Relaxed structures from a DFT study of the reaction AsH3(g) + H* → AsH2* + H2(g) (exchange with a surface group; the two bonds swap partners) at a surface Ge atom on H-covered Ge(001)-2×1

They can include metastable forms and reference structures, such as a clean host or a free molecule. Learned potentials proposed many of the starting structures, and made any amorphous part.

A slab (AsGe112H51), relaxed in r2SCAN+rVV10 with the first 64 atoms held:
164
Lattice="16.001 0 0 0 16.001 0 0 0 27.5" pbc="T T F"
H 2 0.829 6
H 6 0.829 6
H 10.001 0.829 6
H 14.001 0.829 6
H 2 3.171 6
H 6 3.171 6
H 10.001 3.171 6
H 14.001 3.171 6
H 2 4.829 6
H 6 4.829 6
H 10.001 4.829 6
H 14.001 4.829 6
H 2 7.171 6
H 6 7.171 6
H 10.001 7.171 6
H 14.001 7.171 6
H 2 8.83 6
H 6 8.83 6
H 10.001 8.83 6
H 14.001 8.83 6
H 2 11.172 6
H 6 11.172 6
H 10.001 11.172 6
H 14.001 11.172 6
H 2 12.83 6
H 6 12.83 6
H 10.001 12.83 6
H 14.001 12.83 6
H 2 15.172 6
H 6 15.172 6
H 10.001 15.172 6
H 14.001 15.172 6
Ge 2 2 7
Ge 6 2 7
Ge 10.001 2 7
Ge 14.001 2 7
Ge 2 6 7
Ge 6 6 7
Ge 10.001 6 7
Ge 14.001 6 7
Ge 2 10.001 7
Ge 6 10.001 7
Ge 10.001 10.001 7
Ge 14.001 10.001 7
Ge 2 14.001 7
Ge 6 14.001 7
Ge 10.001 14.001 7
Ge 14.001 14.001 7
Ge 0 2 8.414
Ge 4 2 8.414
Ge 8.001 2 8.414
Ge 12.001 2 8.414
Ge 0 6 8.414
Ge 4 6 8.414
Ge 8.001 6 8.414
Ge 12.001 6 8.414
Ge 0 10.001 8.414
Ge 4 10.001 8.414
Ge 8.001 10.001 8.414
Ge 12.001 10.001 8.414
Ge 0 14.001 8.414
Ge 4 14.001 8.414
Ge 8.001 14.001 8.414
Ge 12.001 14.001 8.414
Ge 4.032 0 9.823
Ge 7.968 0 9.823
Ge 12.031 -0.001 9.822
Ge 15.97 -0.001 9.821
Ge 4.031 4 9.823
Ge 7.969 4.001 9.823
Ge 12.031 4 9.822
Ge 15.97 4 9.822
Ge 4.032 8 9.823
Ge 7.968 8.001 9.823
Ge 12.031 8.001 9.821
Ge 15.971 8.001 9.822
Ge 4.031 12.001 9.823
Ge 7.969 12.001 9.823
Ge 12.032 12 9.823
Ge 15.97 12.001 9.823
Ge 2.001 -0.001 11.149
Ge 10 -0.001 11.149
Ge 2.001 8.001 11.149
Ge 10 8.001 11.149
Ge 2 4 11.15
Ge 10 4 11.151
Ge 2 12 11.151
Ge 10 12.001 11.15
Ge 6 0.001 11.323
Ge 6 4 11.322
Ge 14.001 4 11.318
Ge 6 7.999 11.323
Ge 14.001 8.003 11.316
Ge 6 12.001 11.322
Ge 14.001 12 11.32
Ge 14.001 15.998 11.316
Ge 2 1.999 12.512
Ge 9.999 1.999 12.513
Ge 2 6.001 12.513
Ge 10 6.001 12.513
Ge 2 10 12.514
Ge 10 10.001 12.513
Ge 2 14.001 12.514
Ge 10 14.001 12.514
Ge 5.999 2.002 12.788
Ge 14.001 1.996 12.775
Ge 5.999 5.999 12.787
Ge 14.001 6.004 12.776
Ge 6 10 12.785
Ge 14.001 10 12.782
Ge 6 14.001 12.785
Ge 14.001 14 12.782
Ge 0.114 1.996 14.067
Ge 3.879 2.002 14.077
Ge 8.119 2.001 14.077
Ge 11.887 1.995 14.066
Ge 0.114 6.004 14.067
Ge 3.88 5.997 14.077
Ge 8.119 6.001 14.076
Ge 11.886 6.004 14.066
Ge 0.118 10 14.073
Ge 3.882 9.999 14.075
Ge 8.119 10 14.074
Ge 11.883 10 14.073
Ge 0.117 14.001 14.073
Ge 3.882 14.001 14.075
Ge 8.118 14.002 14.075
Ge 11.883 14 14.072
Ge 0.75 0 15.334
Ge 3.246 0.001 15.336
Ge 8.755 0 15.337
Ge 11.25 0 15.334
Ge 0.736 4 15.322
Ge 3.227 3.999 15.332
Ge 8.775 4.001 15.326
Ge 11.266 4 15.322
Ge 0.75 7.999 15.333
Ge 3.246 7.999 15.336
Ge 8.754 8.001 15.336
Ge 11.25 8 15.334
Ge 0.751 12.001 15.334
Ge 3.247 12 15.335
Ge 8.754 12.001 15.335
Ge 11.249 12.001 15.334
H 0.212 0.001 16.775
H 3.782 0.003 16.779
H 8.22 -0.001 16.779
H 11.788 0.002 16.775
H 0.201 3.999 16.765
H 3.733 3.999 16.782
H 8.283 4.002 16.783
H 11.796 4.001 16.766
H 0.212 7.998 16.774
H 3.781 7.998 16.779
H 8.218 7.999 16.779
H 11.788 7.998 16.775
H 0.214 12 16.776
H 3.781 12.001 16.778
H 8.219 11.999 16.777
H 11.785 12.002 16.776
H 5.986 2.905 17.795
H 5.942 5.078 17.767
As 6.3 4.011 18.785
H 4.881 3.989 19.328

A slab (AsGe112H51), relaxed in r2SCAN+rVV10 with the first 64 atoms held:
164
Lattice="16.001 0 0 0 16.001 0 0 0 27.5" pbc="T T F"
H 2 0.829 6
H 6 0.829 6
H 10.001 0.829 6
H 14.001 0.829 6
H 2 3.171 6
H 6 3.171 6
H 10.001 3.171 6
H 14.001 3.171 6
H 2 4.829 6
H 6 4.829 6
H 10.001 4.829 6
H 14.001 4.829 6
H 2 7.171 6
H 6 7.171 6
H 10.001 7.171 6
H 14.001 7.171 6
H 2 8.83 6
H 6 8.83 6
H 10.001 8.83 6
H 14.001 8.83 6
H 2 11.172 6
H 6 11.172 6
H 10.001 11.172 6
H 14.001 11.172 6
H 2 12.83 6
H 6 12.83 6
H 10.001 12.83 6
H 14.001 12.83 6
H 2 15.172 6
H 6 15.172 6
H 10.001 15.172 6
H 14.001 15.172 6
Ge 2 2 7
Ge 6 2 7
Ge 10.001 2 7
Ge 14.001 2 7
Ge 2 6 7
Ge 6 6 7
Ge 10.001 6 7
Ge 14.001 6 7
Ge 2 10.001 7
Ge 6 10.001 7
Ge 10.001 10.001 7
Ge 14.001 10.001 7
Ge 2 14.001 7
Ge 6 14.001 7
Ge 10.001 14.001 7
Ge 14.001 14.001 7
Ge 0 2 8.414
Ge 4 2 8.414
Ge 8.001 2 8.414
Ge 12.001 2 8.414
Ge 0 6 8.414
Ge 4 6 8.414
Ge 8.001 6 8.414
Ge 12.001 6 8.414
Ge 0 10.001 8.414
Ge 4 10.001 8.414
Ge 8.001 10.001 8.414
Ge 12.001 10.001 8.414
Ge 0 14.001 8.414
Ge 4 14.001 8.414
Ge 8.001 14.001 8.414
Ge 12.001 14.001 8.414
Ge 4.032 0 9.822
Ge 7.968 0 9.822
Ge 12.031 0.001 9.821
Ge 15.97 0.001 9.821
Ge 4.032 4 9.822
Ge 7.969 4 9.822
Ge 12.032 4 9.821
Ge 15.97 4 9.821
Ge 4.033 8.001 9.824
Ge 7.968 8.001 9.824
Ge 12.03 8.001 9.822
Ge 15.971 8.001 9.822
Ge 4.032 12 9.824
Ge 7.968 12 9.824
Ge 12.031 12 9.822
Ge 15.971 12.001 9.822
Ge 2 0.001 11.147
Ge 10 0.001 11.147
Ge 2 4 11.148
Ge 10.001 4 11.147
Ge 2.001 8.001 11.149
Ge 2.001 12 11.15
Ge 9.999 8.002 11.15
Ge 9.999 11.999 11.151
Ge 6 -0.001 11.322
Ge 14.001 0.003 11.315
Ge 6 4.001 11.321
Ge 14.001 4 11.318
Ge 6.001 8.004 11.326
Ge 14.001 7.999 11.316
Ge 6 11.999 11.325
Ge 14.001 12.001 11.317
Ge 2 2 12.511
Ge 10.001 2 12.511
Ge 1.999 6 12.51
Ge 10.002 6 12.51
Ge 2.002 10 12.515
Ge 9.997 10 12.517
Ge 2 14.002 12.51
Ge 10.001 14.002 12.51
Ge 6 2 12.783
Ge 14.001 2.001 12.78
Ge 6 6.001 12.783
Ge 14.001 5.999 12.779
Ge 6.001 10.003 12.797
Ge 14.001 9.998 12.775
Ge 6 13.999 12.785
Ge 14.001 14.005 12.773
Ge 0.117 2.001 14.07
Ge 3.881 2 14.072
Ge 8.119 2 14.072
Ge 11.883 2 14.07
Ge 0.117 6 14.069
Ge 3.881 5.999 14.069
Ge 8.121 5.999 14.069
Ge 11.884 5.999 14.068
Ge 0.113 9.998 14.066
Ge 3.879 10.001 14.084
Ge 8.12 10.001 14.09
Ge 11.887 9.998 14.067
Ge 0.113 14.006 14.063
Ge 3.879 14.002 14.073
Ge 8.121 14.002 14.072
Ge 11.887 14.006 14.064
Ge 0.749 0 15.33
Ge 3.245 0.001 15.334
Ge 8.756 0.001 15.333
Ge 11.251 0 15.331
Ge 0.751 4.001 15.331
Ge 3.247 4.001 15.331
Ge 8.754 4 15.332
Ge 11.25 4 15.331
Ge 0.748 8 15.33
Ge 3.243 7.994 15.334
Ge 8.76 7.993 15.336
Ge 11.255 7.999 15.33
Ge 0.734 12.003 15.322
Ge 3.225 12.006 15.33
Ge 8.778 12.008 15.332
Ge 11.268 12.003 15.323
H 6.024 10.257 16.547
H 3.779 0.001 16.776
H 8.221 -0.001 16.776
H 11.789 -0.001 16.772
H 0.215 4 16.773
H 3.782 4.002 16.774
H 8.219 4.001 16.774
H 11.786 4.001 16.773
H 0.213 8 16.772
H 3.77 7.978 16.778
H 8.231 7.973 16.779
H 11.792 7.999 16.771
H 0.198 12.006 16.764
H 3.736 12.019 16.782
H 8.275 12.036 16.787
H 11.801 12.006 16.766
H 0.211 15.999 16.772
As 6.053 10.645 18.018
H 7.221 9.71 18.284
H 5.043 9.563 18.358

A slab (AsGe112H51), relaxed in r2SCAN+rVV10 with the first 64 atoms held:
164
Lattice="16.001 0 0 0 16.001 0 0 0 27.5" pbc="T T F"
H 2 0.829 6
H 6 0.829 6
H 10.001 0.829 6
H 14.001 0.829 6
H 2 3.171 6
H 6 3.171 6
H 10.001 3.171 6
H 14.001 3.171 6
H 2 4.829 6
H 6 4.829 6
H 10.001 4.829 6
H 14.001 4.829 6
H 2 7.171 6
H 6 7.171 6
H 10.001 7.171 6
H 14.001 7.171 6
H 2 8.83 6
H 6 8.83 6
H 10.001 8.83 6
H 14.001 8.83 6
H 2 11.172 6
H 6 11.172 6
H 10.001 11.172 6
H 14.001 11.172 6
H 2 12.83 6
H 6 12.83 6
H 10.001 12.83 6
H 14.001 12.83 6
H 2 15.172 6
H 6 15.172 6
H 10.001 15.172 6
H 14.001 15.172 6
Ge 2 2 7
Ge 6 2 7
Ge 10.001 2 7
Ge 14.001 2 7
Ge 2 6 7
Ge 6 6 7
Ge 10.001 6 7
Ge 14.001 6 7
Ge 2 10.001 7
Ge 6 10.001 7
Ge 10.001 10.001 7
Ge 14.001 10.001 7
Ge 2 14.001 7
Ge 6 14.001 7
Ge 10.001 14.001 7
Ge 14.001 14.001 7
Ge 0 2 8.414
Ge 4 2 8.414
Ge 8.001 2 8.414
Ge 12.001 2 8.414
Ge 0 6 8.414
Ge 4 6 8.414
Ge 8.001 6 8.414
Ge 12.001 6 8.414
Ge 0 10.001 8.414
Ge 4 10.001 8.414
Ge 8.001 10.001 8.414
Ge 12.001 10.001 8.414
Ge 0 14.001 8.414
Ge 4 14.001 8.414
Ge 8.001 14.001 8.414
Ge 12.001 14.001 8.414
Ge 4.032 0 9.822
Ge 7.969 0 9.822
Ge 12.032 0 9.821
Ge 15.969 0.001 9.821
Ge 4.032 4 9.822
Ge 7.968 4 9.822
Ge 12.032 3.999 9.82
Ge 15.97 4 9.821
Ge 4.032 8.001 9.823
Ge 7.968 8.001 9.823
Ge 12.031 8.001 9.822
Ge 15.97 8.001 9.822
Ge 4.033 12 9.823
Ge 7.968 12 9.823
Ge 12.031 12 9.822
Ge 15.97 12.001 9.821
Ge 1.999 0.002 11.147
Ge 10.001 0.001 11.147
Ge 2 4 11.147
Ge 10.001 3.999 11.147
Ge 2.001 8.002 11.15
Ge 10 8.002 11.15
Ge 2.001 12 11.148
Ge 9.999 11.999 11.149
Ge 6 0 11.32
Ge 14.001 0.001 11.318
Ge 6 4.001 11.322
Ge 14.001 3.998 11.315
Ge 6 8.002 11.323
Ge 14.001 8.001 11.318
Ge 6 11.997 11.325
Ge 14.001 12.002 11.316
Ge 2 2.001 12.511
Ge 10.001 2 12.511
Ge 2 6 12.51
Ge 10.002 5.999 12.509
Ge 2.002 10.002 12.514
Ge 9.997 10.001 12.516
Ge 1.998 14.002 12.508
Ge 10.002 14.002 12.508
Ge 6 2 12.783
Ge 14.001 2 12.78
Ge 6.001 6.002 12.784
Ge 14.001 5.997 12.774
Ge 6.001 9.998 12.794
Ge 14 10.003 12.776
Ge 6 14.001 12.782
Ge 14.001 14.002 12.778
Ge 0.118 2.001 14.07
Ge 3.882 2.001 14.072
Ge 8.119 2.001 14.071
Ge 11.883 2 14.069
Ge 0.114 5.997 14.064
Ge 3.881 6.002 14.072
Ge 8.122 6.002 14.07
Ge 11.887 5.997 14.064
Ge 0.114 10.004 14.066
Ge 3.88 10.001 14.085
Ge 8.12 9.996 14.087
Ge 11.886 10.002 14.067
Ge 0.116 14.003 14.068
Ge 3.879 14.003 14.066
Ge 8.12 14.003 14.066
Ge 11.884 14.002 14.068
Ge 0.751 0.001 15.33
Ge 3.246 0 15.331
Ge 8.754 0 15.33
Ge 11.249 0 15.33
Ge 0.75 4.001 15.331
Ge 3.246 4.002 15.332
Ge 8.755 4.002 15.331
Ge 11.251 4 15.33
Ge 0.736 8 15.322
Ge 3.227 7.996 15.331
Ge 8.772 7.992 15.336
Ge 11.264 7.998 15.324
Ge 0.747 12.002 15.329
Ge 3.242 12.008 15.333
Ge 8.759 12.007 15.331
Ge 11.253 12.002 15.329
H 6.013 9.75 16.627
H 0.215 -0.001 16.772
H 3.782 -0.001 16.773
H 11.785 -0.001 16.772
H 0.212 4.002 16.772
H 3.781 4.004 16.775
H 8.22 4.003 16.774
H 11.788 4.002 16.771
H 0.202 7.999 16.765
H 3.731 7.98 16.783
H 8.258 7.971 16.783
H 11.802 7.998 16.765
H 0.211 12.001 16.771
H 3.769 12.024 16.778
H 8.232 12.028 16.776
H 11.788 12.004 16.771
H 8.219 15.998 16.773
As 5.743 9.757 18.122
H 5.945 8.254 18.202
H 7.209 10.012 18.424

A slab (AsGe112H49), relaxed in r2SCAN+rVV10 with the first 64 atoms held:
162
Lattice="16.001 0 0 0 16.001 0 0 0 27.5" pbc="T T F"
H 2 0.829 6
H 6 0.829 6
H 10.001 0.829 6
H 14.001 0.829 6
H 2 3.171 6
H 6 3.171 6
H 10.001 3.171 6
H 14.001 3.171 6
H 2 4.829 6
H 6 4.829 6
H 10.001 4.829 6
H 14.001 4.829 6
H 2 7.171 6
H 6 7.171 6
H 10.001 7.171 6
H 14.001 7.171 6
H 2 8.83 6
H 6 8.83 6
H 10.001 8.83 6
H 14.001 8.83 6
H 2 11.172 6
H 6 11.172 6
H 10.001 11.172 6
H 14.001 11.172 6
H 2 12.83 6
H 6 12.83 6
H 10.001 12.83 6
H 14.001 12.83 6
H 2 15.172 6
H 6 15.172 6
H 10.001 15.172 6
H 14.001 15.172 6
Ge 2 2 7
Ge 6 2 7
Ge 10.001 2 7
Ge 14.001 2 7
Ge 2 6 7
Ge 6 6 7
Ge 10.001 6 7
Ge 14.001 6 7
Ge 2 10.001 7
Ge 6 10.001 7
Ge 10.001 10.001 7
Ge 14.001 10.001 7
Ge 2 14.001 7
Ge 6 14.001 7
Ge 10.001 14.001 7
Ge 14.001 14.001 7
Ge 0 2 8.414
Ge 4 2 8.414
Ge 8.001 2 8.414
Ge 12.001 2 8.414
Ge 0 6 8.414
Ge 4 6 8.414
Ge 8.001 6 8.414
Ge 12.001 6 8.414
Ge 0 10.001 8.414
Ge 4 10.001 8.414
Ge 8.001 10.001 8.414
Ge 12.001 10.001 8.414
Ge 0 14.001 8.414
Ge 4 14.001 8.414
Ge 8.001 14.001 8.414
Ge 12.001 14.001 8.414
Ge 4.031 0 9.822
Ge 7.969 0 9.823
Ge 12.032 0 9.823
Ge 15.969 0 9.823
Ge 4.031 4 9.821
Ge 7.969 4 9.822
Ge 12.033 4 9.821
Ge 15.969 4.001 9.823
Ge 4.031 8 9.822
Ge 7.969 8 9.822
Ge 12.033 8 9.822
Ge 15.969 8.001 9.823
Ge 4.032 12.001 9.822
Ge 7.97 12.001 9.823
Ge 12.033 12.001 9.822
Ge 15.97 12.001 9.823
Ge 2 0 11.149
Ge 10.001 0 11.15
Ge 2 4.001 11.149
Ge 10.001 4 11.147
Ge 2 8 11.149
Ge 10.001 8.001 11.148
Ge 2.001 12.001 11.149
Ge 10.002 12.002 11.148
Ge 6 0 11.32
Ge 14 0.001 11.321
Ge 5.999 3.999 11.318
Ge 14 4.001 11.321
Ge 5.999 8 11.32
Ge 14.001 8.001 11.321
Ge 6 12.001 11.32
Ge 14.001 12.002 11.32
Ge 2 2 12.512
Ge 10 2.001 12.512
Ge 2 6.001 12.513
Ge 10.002 6.001 12.51
Ge 2.001 10 12.512
Ge 10.005 10.001 12.509
Ge 2 14 12.512
Ge 10.001 14.001 12.512
Ge 6 2 12.781
Ge 14 2.001 12.783
Ge 5.997 5.999 12.78
Ge 13.999 6 12.783
Ge 6 10 12.781
Ge 14.001 10.002 12.783
Ge 6 14 12.782
Ge 14 14.001 12.783
Ge 0.117 2 14.071
Ge 3.882 2 14.071
Ge 8.117 2.001 14.07
Ge 11.881 2.002 14.072
Ge 0.117 6 14.071
Ge 3.882 6 14.073
Ge 8.116 6.001 14.064
Ge 11.882 6.001 14.074
Ge 0.118 10.002 14.07
Ge 3.884 10.001 14.073
Ge 8.121 10 14.063
Ge 11.883 10.002 14.074
Ge 0.118 14.001 14.072
Ge 3.882 14 14.071
Ge 8.118 14 14.071
Ge 11.882 14.001 14.073
Ge 0.753 0 15.332
Ge 3.248 0 15.332
Ge 8.751 0 15.332
Ge 11.247 0.001 15.333
Ge 0.752 4 15.333
Ge 3.247 4 15.333
Ge 8.749 4.003 15.33
Ge 11.245 4.001 15.333
Ge 0.75 8.001 15.331
Ge 3.245 8.001 15.333
Ge 8.739 8.001 15.341
Ge 11.241 8.002 15.332
Ge 0.753 12.001 15.333
Ge 3.248 12.001 15.333
Ge 8.751 11.999 15.33
Ge 11.246 12.001 15.334
H 0.217 -0.001 16.774
H 3.784 0 16.774
H 8.215 0.001 16.773
H 11.783 0.003 16.775
H 0.216 4.001 16.776
H 3.784 4.001 16.775
H 8.214 3.998 16.773
H 11.778 4.002 16.776
H 0.216 8 16.774
H 3.775 8.001 16.778
H 11.771 8.003 16.778
H 0.218 12 16.775
H 3.784 12.002 16.776
H 8.213 11.998 16.772
H 11.781 12 16.777
H 6.463 7.968 17.148
As 7.896 8.137 17.631
H 8.045 6.637 17.835
